Computed values

monoclinic (P21/c) HfO2 with Gd on 3.12% of the cation sites and Ta on 3.12% of the cation sites (stress-free, one quasi-random Hf30GdTaO64 cell) was studied in HSE06 on r2SCAN+rVV10 geometries (remark: not checked against measurements; 4f levels left out), where its computed band gap (counting any defect levels) equals 5.27 eV.

an adlayer of atomic Br on Si-terminated NbSi2(10-12) (1.53 nm² cell) was studied in r2SCAN+rVV10//rev-vdW-DF2 (remark: not checked against measurements; the surface itself rearranges), where its mean formation energy per adsorbate (6.5 per nm², against Br2(g)) equals -2.04 eV, its mean formation energy per adsorbate (7.8 per nm², against Br2(g)) equals -1.88 eV and its mean formation energy per adsorbate (9.1 per nm², against Br2(g)) equals -1.71 eV.